LAK on r2SCAN geometries gives an O atom (bonded to 2 In and 2 Zn; 3.01 Å from the defect) at an O vacancy with one H 3.9 Å away (charge -1; as H on metal; the missing O was bonded to 2 In and 1 Ga; the metals nearest to the vacant site are In at 1.6 Å, In at 2.0 Å, In at 2.9 Å, In at 3.5 Å and Ga at 3.5 Å) in InGaZnO<sub>4</sub> (amorphous, low density, 5.24 g/cm³) (remark: such values missed their lab check; a learned potential made the glass; metals trap two of the electrons, and in HSE06 such forms are almost never as stable as charge +1) a ¹⁷O quadrupole coupling C_Q (eQV_zz/h) of 3.53 MHz. HSE06 on r2SCAN geometries predicts that an O atom (bonded to 3 Ga; 3.82 Å from the defect) at interstitial H (charge -1; as a hydroxyl; nearest metals Ga at 2.5 Å, Ga at 2.5 Å, Ga at 2.6 Å, Ga at 2.6 Å and Ga at 2.9 Å) in amorphous In-Ga oxide (In:Ga = 1:5) (remark: such values missed their lab check; a learned potential made the glass; metals trap two of the electrons, and in HSE06 such forms are almost never as stable as charge +1; includes a lasting rearrangement of the glass) has a ¹⁷O quadrupole coupling C_Q (eQV_zz/h) of 4.51 MHz. LAK on r2SCAN geometries gives an O atom (bonded to 2 In and 1 Zn; 2.89 Å from the defect) at an O vacancy with one H 2.5 Å away (charge -1; as H on metal; the missing O was bonded to 3 In and 1 Zn; the metals nearest to the vacant site are In at 1.6 Å, In at 1.8 Å, Zn at 2.7 Å, In at 2.7 Å and In at 3.3 Å) in amorphous phase of In-Ga-Zn-O with 5:1:3 cation stoichiometry (remark: such values missed their lab check; a learned potential made the glass; metals trap two of the electrons, and in HSE06 such forms are almost never as stable as charge +1) a ¹⁷O quadrupole coupling C_Q (eQV_zz/h) of 4.80 MHz. DFT (r2SCAN) predicts that an O atom (bonded to 3 Ga; 2.46 Å from the defect) at an O vacancy holding one H (charge +1; as H on metal; the missing O was bonded to 3 Ga; nearest metals Ga at 1.8 Å, Ga at 2.1 Å, Ga at 2.4 Å, Ga at 3.2 Å and Ga at 3.5 Å) in non-crystalline Ga<sub>2</sub>O<sub>3</sub> (remark: such values missed their lab check; a learned potential made the glass) has a ¹⁷O quadrupole coupling C_Q (eQV_zz/h) of 5.86 MHz and an asymmetry parameter η of the electric field gradient tensor of 0.26. LAK on r2SCAN geometries predicts that an O atom (bonded to 3 Ga and 1 Zn; 2.70 Å from the defect) at interstitial H (charge +1; as a hydroxyl; nearest metals Ga at 2.4 Å, Zn at 2.6 Å, Zn at 2.6 Å, Ga at 2.8 Å and Zn at 3.1 Å) in amorphous phase of In-Ga-Zn-O with 1:3:6 cation stoichiometry (remark: such values missed their lab check; a learned potential made the glass) has a ¹⁷O quadrupole coupling C_Q (eQV_zz/h) of 2.88 MHz. DFT (r2SCAN) predicts that an O atom (bonded to 2 In, 1 Ga and 1 Zn at 1.94 to 2.13 Å) in amorphous In-Ga-Zn oxide (In:Ga:Zn = 3:2:1) (defect-free, quenched sample 7) (remark: such values missed their lab check; a learned potential made the glass) has a ¹⁷O quadrupole coupling C_Q (eQV_zz/h) of 2.75 MHz and an asymmetry parameter η of the electric field gradient tensor of 0.63. DFT (r2SCAN) gives an O atom (bonded to 3 In and 1 Zn; 1.65 Å from the defect) at interstitial H (charge -1; as a hydroxyl; nearest metals In at 2.4 Å, In at 2.5 Å, Zn at 2.6 Å, In at 2.7 Å and In at 2.8 Å) in a-In-Zn-O (cation ratio In:Zn = 2:1) (remark: such values missed their lab check; a learned potential made the glass; it may ionize in a larger cell; metals trap two of the electrons, and in HSE06 such forms are almost never as stable as charge +1; includes a lasting rearrangement of the glass) a ¹⁷O quadrupole coupling C_Q (eQV_zz/h) of -2.75 MHz and an asymmetry parameter η of the electric field gradient tensor of 0.50. DFT (r2SCAN) predicts that an O atom (bonded to 2 In and 2 Zn; 3.59 Å from the defect) at interstitial H (charge +1; as a hydroxyl; nearest metals Zn at 2.5 Å, In at 2.6 Å, In at 2.6 Å, In at 2.7 Å and In at 3.1 Å) in a-In-Zn-O (cation ratio In:Zn = 1:1) (remark: such values missed their lab check; a learned potential made the glass; includes a lasting rearrangement of the glass) has a ¹⁷O quadrupole coupling C_Q (eQV_zz/h) of 2.94 MHz and an asymmetry parameter η of the electric field gradient tensor of 0.83. HSE06 on r2SCAN geometries predicts that an O atom (bonded to 1 In and 2 Ga; 3.10 Å from the defect) at an O vacancy (charge 0; the missing O was bonded to 1 In and 2 Ga; nearest metals In at 1.7 Å, Ga at 1.8 Å, Ga at 2.8 Å, Ga at 3.1 Å and In at 3.3 Å) in a-In-Ga-O (cation ratio In:Ga = 1:2) (remark: such values missed their lab check; a learned potential made the glass; includes a lasting rearrangement of the glass) has a ¹⁷O quadrupole coupling C_Q (eQV_zz/h) of 4.39 MHz. HSE06 on r2SCAN geometries predicts that an O atom (bonded to 3 In; 3.15 Å from the defect) at an O vacancy (charge +2; the missing O was bonded to 4 In; nearest metals In at 2.2 Å, In at 2.5 Å, In at 2.5 Å, In at 2.6 Å and In at 3.1 Å) in amorphous phase of In-Ga-Zn-O with 4:1:1 cation stoichiometry (remark: such values missed their lab check; a learned potential made the glass) has a ¹⁷O quadrupole coupling C_Q (eQV_zz/h) of 4.37 MHz. HSE06 on r2SCAN geometries predicts that an O atom (bonded to 4 In at 2.11 to 2.26 Å) in amorphous In-Ga oxide (In:Ga = 2:1) (defect-free, quenched sample 8) (remark: such values missed their lab check; a learned potential made the glass) has a ¹⁷O quadrupole coupling C_Q (eQV_zz/h) of -2.56 MHz. DFT (r2SCAN) predicts that an O atom (neighbours Zn at 1.93 Å (which has 4 O), Zn at 1.97 Å (4 O), Zn at 1.98 Å (4 O), Zn at 2.40 Å (4 O); 2.7 Å from the defect) at an O vacancy holding one H (charge +1; as H on metal; the missing O was bonded to 4 Zn; nearest metals Zn at 1.9 Å, Zn at 2.0 Å, Zn at 2.0 Å, Zn at 3.0 Å and Zn at 3.5 Å) in amorphous In-Zn oxide (In:Zn = 1:3) (remark: such values missed their lab check; a learned potential made the glass) has a ¹⁷O quadrupole coupling C_Q (eQV_zz/h) of 2.44 MHz and an asymmetry parameter η of the electric field gradient tensor of 0.71. DFT (r2SCAN) gives an O atom (bonded to 1 In and 2 Ga at 1.88 to 2.17 Å) in amorphous In-Ga oxide (In:Ga = 1:1) (defect-free, quenched sample 6) (remark: such values missed their lab check; a learned potential made the glass) a ¹⁷O quadrupole coupling C_Q (eQV_zz/h) of 3.07 MHz and an asymmetry parameter η of the electric field gradient tensor of 0.76. DFT (r2SCAN) predicts that an O atom (bonded to 1 Ga and 3 Zn; 3.31 Å from the defect) at an O vacancy holding one H (charge -1; as H on metal; the missing O was bonded to 1 Ga and 3 Zn; nearest metals Zn at 1.3 Å, Ga at 1.7 Å, Zn at 2.0 Å, Zn at 2.1 Å and Zn at 3.2 Å) in a-Ga-Zn-O (cation ratio Ga:Zn = 1:2) (remark: such values missed their lab check; a learned potential made the glass; it may ionize in a larger cell; metals trap two of the electrons, and in HSE06 such forms are almost never as stable as charge +1) has a ¹⁷O quadrupole coupling C_Q (eQV_zz/h) of 3.53 MHz and an asymmetry parameter η of the electric field gradient tensor of 0.42. DFT (r2SCAN) predicts that an O atom (of a hydroxyl; neighbours Zn at 2.06 Å (which has 4 O), Zn at 2.14 Å (5 O), Ga at 2.15 Å (5 O); H at 0.970 Å; 0.97 Å from the defect) at interstitial H (charge +1; as a hydroxyl; nearest metals Zn at 2.5 Å, Zn at 2.5 Å, Ga at 2.7 Å, Zn at 2.9 Å and Zn at 3.3 Å) in a-Ga-Zn-O (cation ratio Ga:Zn = 1:5) (remark: such values missed their lab check; a learned potential made the glass) has a ¹⁷O quadrupole coupling C_Q (eQV_zz/h) of -6.55 MHz and an asymmetry parameter η of the electric field gradient tensor of 0.35. DFT (r2SCAN) gives an O atom (bonded to 1 In, 2 Ga and 1 Zn; 3.32 Å from the defect) at two interstitial H from a split H2 (charge 0; as one H on metal and a hydroxyl; the metals nearest to either H are Zn at 1.7 Å, Zn at 1.8 Å, Zn at 2.2 Å, In at 2.6 Å and In at 2.8 Å) in amorphous phase of In-Ga-Zn-O with 2:1:3 cation stoichiometry (remark: such values missed their lab check; a learned potential made the glass) a ¹⁷O quadrupole coupling C_Q (eQV_zz/h) of 3.55 MHz and an asymmetry parameter η of the electric field gradient tensor of 0.72. DFT (r2SCAN) gives an O atom (bonded to 1 In and 2 Ga; 2.90 Å from the defect) at an O vacancy (charge 0; the missing O was bonded to 1 In and 2 Ga; nearest metals Ga at 1.8 Å, In at 1.8 Å, Ga at 2.6 Å, Ga at 3.3 Å and Ga at 3.3 Å) in amorphous In-Ga-Zn oxide (In:Ga:Zn = 1:4:1) (remark: such values missed their lab check; a learned potential made the glass) a ¹⁷O quadrupole coupling C_Q (eQV_zz/h) of 5.23 MHz and an asymmetry parameter η of the electric field gradient tensor of 0.52. LAK on r2SCAN geometries predicts that an O atom (bonded to 3 Ga and 1 Zn; to 1 In and 3 Ga without the defect; 3.01 Å from the defect) at interstitial H (charge -1; as a hydroxyl; nearest metals Ga at 2.3 Å, Ga at 2.4 Å, In at 2.7 Å, In at 2.8 Å and In at 3.0 Å) in amorphous phase of In-Ga-Zn-O with 2:3:1 cation stoichiometry (remark: such values missed their lab check; a learned potential made the glass; metals trap two of the electrons, and in HSE06 such forms are almost never as stable as charge +1; includes a lasting rearrangement of the glass) has a ¹⁷O quadrupole coupling C_Q (eQV_zz/h) of 1.97 MHz. LAK on r2SCAN geometries predicts that an O atom (bonded to 4 In; 3.11 Å from the defect) at interstitial H (charge -1; as H on metal; nearest metals In at 1.9 Å, In at 2.0 Å, In at 2.8 Å, In at 3.0 Å and In at 3.3 Å) in non-crystalline In<sub>2</sub>O<sub>3</sub> (remark: such values missed their lab check; a learned potential made the glass; usually not the lowest form at this charge) has a ¹⁷O quadrupole coupling C_Q (eQV_zz/h) of -2.07 MHz. LAK on r2SCAN geometries gives an O atom (bonded to 1 Ga and 3 Zn; to 1 Ga and 2 Zn without the defect; 2.91 Å from the defect) at interstitial H (charge -1; as H on metal; nearest metals Zn at 1.6 Å, Zn at 1.8 Å, Ga at 3.1 Å, Ga at 3.2 Å and Zn at 3.3 Å) in a-Ga-Zn-O (cation ratio Ga:Zn = 1:1) (remark: such values missed their lab check; a learned potential made the glass; usually not the lowest form at this charge) a ¹⁷O quadrupole coupling C_Q (eQV_zz/h) of -1.63 MHz. LAK on r2SCAN geometries gives an O atom (bonded to 3 In and 1 Ga; 3.82 Å from the defect) at an O vacancy with one H 3.9 Å away (charge -1; as H on metal; the missing O was bonded to 2 Ga and 1 Zn; the metals nearest to the vacant site are Ga at 1.3 Å, Ga at 2.1 Å, In at 2.1 Å, Ga at 3.3 Å and Ga at 3.4 Å) in amorphous phase of In-Ga-Zn-O with 1:2:1 cation stoichiometry (remark: such values missed their lab check; a learned potential made the glass; metals trap two of the electrons, and in HSE06 such forms are almost never as stable as charge +1) a ¹⁷O quadrupole coupling C_Q (eQV_zz/h) of 1.48 MHz. DFT (r2SCAN) gives an O atom (bonded to 2 Ga and 1 Zn at 1.84 to 2.07 Å) in amorphous Ga-Zn oxide (Ga:Zn = 5:1) (defect-free, quenched sample 7) (remark: such values missed their lab check; a learned potential made the glass) a ¹⁷O quadrupole coupling C_Q (eQV_zz/h) of -5.11 MHz and an asymmetry parameter η of the electric field gradient tensor of 0.87. HSE06 on r2SCAN geometries gives an O atom (bonded to 3 Ga; 2.79 Å from the defect) at interstitial H (charge -1; as H on metal; nearest metals Ga at 1.6 Å, Ga at 2.5 Å, Ga at 2.9 Å, Ga at 3.0 Å and Ga at 3.2 Å) in a-Ga-Zn-O (cation ratio Ga:Zn = 2:1) (remark: such values missed their lab check; a learned potential made the glass; usually not the lowest form at this charge) a ¹⁷O quadrupole coupling C_Q (eQV_zz/h) of 6.03 MHz. DFT (r2SCAN) gives an O atom (bonded to 1 Ga and 2 Zn; 3.74 Å from the defect) at an O vacancy (charge +2; the missing O was bonded to 2 Ga and 1 Zn; nearest metals Ga at 1.9 Å, Zn at 2.6 Å, Ga at 2.6 Å, Ga at 3.3 Å and Zn at 3.4 Å) in amorphous phase of In-Ga-Zn-O with 1:3:2 cation stoichiometry (remark: such values missed their lab check; a learned potential made the glass) a ¹⁷O quadrupole coupling C_Q (eQV_zz/h) of 4.96 MHz and an asymmetry parameter η of the electric field gradient tensor of 0.23. LAK on r2SCAN geometries predicts that an O atom (bonded to 2 Ga and 2 Zn; to 2 Ga and 1 Zn without the defect; 3.47 Å from the defect) at an O vacancy (charge +2; the missing O was bonded to 4 Zn; nearest metals Zn at 1.9 Å, Zn at 2.0 Å, Zn at 2.2 Å, Zn at 2.5 Å and Zn at 3.4 Å) in amorphous phase of In-Ga-Zn-O with 1:1:4 cation stoichiometry (remark: such values missed their lab check; a learned potential made the glass; includes a lasting rearrangement of the glass) has a ¹⁷O quadrupole coupling C_Q (eQV_zz/h) of -3.48 MHz. DFT (r2SCAN) predicts that an O atom (bonded to 4 In at 2.14 to 2.37 Å) in amorphous In-Ga oxide (In:Ga = 3:1) (defect-free, quenched sample 6) (remark: such values missed their lab check; a learned potential made the glass) has a ¹⁷O quadrupole coupling C_Q (eQV_zz/h) of 2.18 MHz and an asymmetry parameter η of the electric field gradient tensor of 0.60. LAK on r2SCAN geometries predicts that an O atom (bonded to 3 In and 1 Zn; 3.68 Å from the defect) at interstitial H (charge -1; as a hydroxyl; nearest metals In at 2.6 Å, In at 2.8 Å, In at 2.8 Å, In at 2.8 Å and In at 2.8 Å) in amorphous In-Zn oxide (In:Zn = 5:1) (remark: such values missed their lab check; a learned potential made the glass; it may ionize in a larger cell; metals trap two of the electrons, and in HSE06 such forms are almost never as stable as charge +1; includes a lasting rearrangement of the glass) has a ¹⁷O quadrupole coupling C_Q (eQV_zz/h) of -2.20 MHz. LAK on r2SCAN geometries gives an O atom (bonded to 3 In; 3.72 Å from the defect) at an O vacancy with one H 3.4 Å away (charge -1; as H on metal; the missing O was bonded to 2 In, 1 Ga and 1 Zn; the metals nearest to the vacant site are In at 1.9 Å, In at 1.9 Å, In at 2.5 Å, Zn at 2.5 Å and Ga at 3.3 Å) in amorphous phase of In-Ga-Zn-O with 3:1:1 cation stoichiometry (remark: such values missed their lab check; a learned potential made the glass; metals trap two of the electrons, and in HSE06 such forms are almost never as stable as charge +1) a ¹⁷O quadrupole coupling C_Q (eQV_zz/h) of 4.60 MHz. DFT (r2SCAN) gives an O atom (bonded to 4 Zn at 1.90 to 1.98 Å) in a-In-Zn-O (cation ratio In:Zn = 1:2) (defect-free, quenched sample 5) (remark: such values missed their lab check; a learned potential made the glass) a ¹⁷O quadrupole coupling C_Q (eQV_zz/h) of 1.93 MHz and an asymmetry parameter η of the electric field gradient tensor of 0.83.